{"compound": "α-cristobalite GeO2", "space_group": "P41212", "system": "+2.4% biaxial strain in the (100) plane", "method": "HSE06+BSE", "electron–hole binding energy of the lowest direct excitonic state [eV]": 1.052, "n(589 nm) with excitonic effects": 1.727, "measured": "unstrained GeO2 (amorphous): refractive index 1.607 (at 589 nm)"}
{"compound": "BiF3", "space_group": "P6_3/mmc, No. 194", "system": "at a pressure of 2.5 GPa", "method": "HSE06+BSE", "electron–hole binding energy of the lowest direct excitonic state [eV]": 0.783, "spectral position of the lowest-energy bright exciton [eV]": 6.089, "optical absorption threshold at 10 per micron [eV]": 5.861, "reflectivity at 589 nm [%]": 12.35, "refractive index n (λ = 589 nm)": 2.084, "measured": "BiF3 (phase not stated) at ambient pressure: refractive index 1.74 (at 589 nm)"}
{"compound": "COSe", "space_group": "R3m, No. 160", "system": "at a pressure of 2 GPa", "method": "HSE06+BSE", "electron–hole binding energy of the lowest direct excitonic state [eV]": 2.500, "spectral position of the lowest-energy bright exciton [eV]": 4.220}
{"compound": "sinoite (Si2N2O)", "system": "under +1.2% shear between [100] and [001]", "method": "HSE06+BSE", "electron–hole binding energy of the lowest direct excitonic state [eV]": 0.516, "n(589 nm) with excitonic effects": 1.860, "measured": "unstrained Si2N2O (sinoite, Cmc21): refractive index 1.85 (at 589 nm, greatest principal value)"}
{"compound": "BaMgSeSO8", "space_group": "R3, No. 146", "method": "HSE06+BSE", "electron–hole binding energy of the lowest direct excitonic state [eV]": 2.083, "spectral position of the lowest-energy bright exciton [eV]": 5.569, "n(589 nm) with excitonic effects": 1.743}
{"compound": "antiperovskite Li3SeH", "system": "biaxially strained by +0.5% in the (111) plane", "method": "HSE06+BSE", "electron–hole binding energy of the lowest direct excitonic state [eV]": 0.361, "spectral position of the lowest-energy bright exciton [eV]": 4.641, "n(589 nm) with excitonic effects": 2.614}
{"compound": "CsInMo2O8", "space_group": "P-3m1, No. 164", "system": "+2.4% strain applied along the [11-20] axis", "method": "HSE06+BSE", "electron–hole binding energy of the lowest direct excitonic state [eV]": 2.435, "spectral position of the lowest-energy bright exciton [eV]": 3.947, "n(589 nm) with excitonic effects": 1.788}
{"compound": "α-SeO2", "system": "at a pressure of 4.5 GPa", "method": "HSE06+BSE", "electron–hole binding energy of the lowest direct excitonic state [eV]": 0.641, "spectral position of the lowest-energy bright exciton [eV]": 4.493, "optical absorption threshold at 10 per micron [eV]": 4.321, "reflectivity at 589 nm [%]": 15.39, "refractive index n (λ = 589 nm)": 2.291, "measured": "SeO2 (P42/mbc) at ambient pressure: refractive index 1.76 (at 589 nm)"}
{"compound": "NiMoF6", "space_group": "R-3, No. 148", "system": "+2.4% strain applied along the [0001] axis", "method": "evGW+BSE", "electron–hole binding energy of the lowest direct excitonic state [eV]": 3.236, "spectral position of the lowest-energy bright exciton [eV]": 3.908}
{"compound": "GeGaF5", "space_group": "C2/c, No. 15", "method": "HSE06+BSE", "electron–hole binding energy of the lowest direct excitonic state [eV]": 1.255, "spectral position of the lowest-energy bright exciton [eV]": 4.404, "optical absorption threshold at 10 per micron [eV]": 4.232, "reflectivity at 589 nm [%]": 8.124, "refractive index n (λ = 589 nm)": 1.797}
{"compound": "K2RbAsF6", "space_group": "Fm-3m, No. 225", "method": "G0W0+BSE", "electron–hole binding energy of the lowest direct excitonic state [eV]": 1.803, "spectral position of the lowest-energy bright exciton [eV]": 4.532, "optical absorption threshold at 10 per micron [eV]": 4.334, "reflectivity at 589 nm [%]": 4.782, "refractive index n (λ = 589 nm)": 1.560}
{"compound": "delafossite YCuO2", "space_group": "R-3m", "system": "+1.2% biaxial strain in the (10-10) plane", "method": "G0W0+BSE", "electron–hole binding energy of the lowest direct excitonic state [eV]": 1.015, "spectral position of the lowest-energy bright exciton [eV]": 3.380, "n(589 nm) with excitonic effects": 2.370}
{"compound": "NaYSSe", "space_group": "R3m, No. 160", "system": "under +3% shear between [0001] and [1-100]", "method": "HSE06+BSE", "electron–hole binding energy of the lowest direct excitonic state [eV]": 0.536, "spectral position of the lowest-energy bright exciton [eV]": 3.220, "optical absorption threshold at 10 per micron [eV]": 3.092, "reflectivity at 589 nm [%]": 20.36, "refractive index n (λ = 589 nm)": 2.645}
{"compound": "SrZnF4", "space_group": "I4_1/a, No. 88", "system": "biaxially strained by +1.5% in the (100) plane", "method": "HSE06+BSE", "electron–hole binding energy of the lowest direct excitonic state [eV]": 1.670, "spectral position of the lowest-energy bright exciton [eV]": 5.886, "optical absorption threshold at 10 per micron [eV]": 5.748, "reflectivity at 589 nm [%]": 4.200, "refractive index n (λ = 589 nm)": 1.516, "measured": "unstrained SrZnF4 (I41/a): refractive index 1.455 (at 589 nm, mean index of uniaxial crystal)"}
{"compound": "CIF3", "space_group": "Cmc21", "system": "+1.5% biaxial strain in the (010) plane", "method": "HSE06+BSE", "electron–hole binding energy of the lowest direct excitonic state [eV]": 2.543, "spectral position of the lowest-energy bright exciton [eV]": 3.788}
{"compound": "elpasolite Cs2NaYbF6", "method": "HSE06+BSE", "electron–hole binding energy of the lowest direct excitonic state [eV]": 1.485, "n(589 nm) with excitonic effects": 1.590}